Q: What does Hartree-Fock give for ordered PdTe₀.₅Se₀.₅S (P1, No. 1) (P1 order with 44% unlike pairs) (remark: doubtful: it includes the strain energy of another functional's geometry)?
A: The ΔE relative to the P21 configuration is 2.306 meV per atom.